{"compound": "scandium vanadium nitride ScV2N2", "space_group": "Immm", "method": "r²SCAN-L", "remark": "doubtful: it includes the strain energy of another functional's geometry", "enthalpy of formation [eV atom⁻¹]": -1.3}
{"compound": "CsRbLi2Zn2O4", "space_group": "C222", "system": "-2% uniaxial strain along [001]", "method": "r²SCAN+D3(BJ)-ATM", "energy difference ΔE with respect to the unstrained lattice [meV per atom]": 2.208, "longitudinal stress in uniaxial tension (+) or compression (−) [GPa]": -2.455}
{"compound": "hafnium niobium vanadium nitride HfNb3V2N6", "space_group": "P3m1", "method": "hybrid DFT (HSE06)", "enthalpy of formation [eV atom⁻¹]": -1.2}
{"compound": "cesium calcium sulfide Cs2CaS2", "space_group": "Ibam", "system": "on the lattice of Cs2CaSe2", "method": "DFT (r2SCAN)", "min. optical phonon freq. at Γ (imag. as negative) [1/cm]": 17.56, "average ε∞": 3.158, "n∞ (orientational average)": 1.777}
{"compound": "barium magnesium copper phosphide BaMgCu2P2", "space_group": "P-3m1", "system": "-0.5% biaxial strain in the (11-20) plane", "method": "DFT-PBEsol", "remark": "without LO-TO splitting", "ω_max(Γ) [1/cm]": 286}
{"compound": "LuIr3B2", "space_group": "P6/mmm", "method": "DFT (r2SCAN)", "(ρλ)_c [10⁻¹⁶ Ω m²]": 9.075}
{"compound": "Lu4N2TeSSe", "space_group": "Cm", "method": "DFT (r2SCAN)", "average ε∞": 6.904, "n∞ (orientational average)": 2.627}
{"compound": "AgCuCdGeSe2S2", "space_group": "C2", "method": "DFT-PBEsol", "enthalpy of formation [eV atom⁻¹]": -0.3}
{"compound": "Ta2NbMn3Co3Ga3", "space_group": "Imm2", "method": "SG4", "calculated Eg [eV]": 0.0}
{"compound": "Hf2ZrAl3 intermetallic", "space_group": "Cmmm", "method": "hybrid DFT (HSE06)", "Debye characteristic temperature from elastic data [K]": 367.8}
{"compound": "MnP-type RuP", "method": "PET-OMAD-S (machine-learned potential)", "average volume per atom [Å^3/atom]": 13}
{"compound": "Ge3SeTe2", "space_group": "P3m1", "system": "+2.4% biaxial strain in the (0001) plane", "method": "hybrid DFT (HSE06)", "min. optical phonon freq. at Γ (imag. as negative) [1/cm]": 50.30}